[DFT-r2SCAN] Hf(HPO3)2 in P-3m1: E_form = -2.33 eV/atom
[DFT-PBE] SrAuSn3 in I4mm: E_form = -0.43 eV/atom